DFT results

When C substituting for N in La2NiN2 (I4/mmm) (1 in 10) is calculated with HSEsol (remark: doubtful: the average over energy may be far from the value at the Fermi level itself, and can even change the other way), the near-Fermi-level density of states (DOS, window half-width ≈ 0.4 eV) is 0.227 states/eV per atom.
We ran r²SCAN+D3(BJ)-ATM+SOC on IrIn2 (Fm-3m) and found that its near-Fermi-level density of states (DOS, window half-width ≈ 0.4 eV) is 0.466 states/eV per atom.
When In2AlBSb4 (P1) is calculated with HSE06, the near-Fermi-level density of states (DOS, window half-width ≈ 0.4 eV) is 0.038 states/eV per atom.
We ran HSE12s on LaPtIn3 (I4mm) (remark: doubtful: it relaxed to a cell whose proportions differ from the given one's by over 8%) and found that its near-Fermi-level density of states (DOS, window half-width ≈ 0.4 eV) is 0.380 states/eV per atom.
We ran HSE12 on the neutral Zn vacancy (next to 4 Cu, 2 Rh and 6 Zn) in RhCu2Zn5 (C2/m) (32-atom cell) and found that its near-Fermi-level density of states (DOS, window half-width ≈ 0.4 eV) is 0.211 states/eV per atom.
We ran r2SCAN on a Hf-for-Ta substitution (7-fold site) in Ta3B4 (Immm) (1 in 15) and found that its near-Fermi-level density of states (DOS, window half-width ≈ 0.4 eV) is 0.247 states/eV per atom.
We ran optB86b-vdW on PdNi5Se8 (I-4m2) and found that its near-Fermi-level density of states (DOS, window half-width ≈ 0.4 eV) is 0.613 states/eV per atom.
When Ru5Pt3 (Cmm2) is calculated with optB88-vdW, the near-Fermi-level density of states (DOS, window half-width ≈ 0.4 eV) is 1.216 states/eV per atom.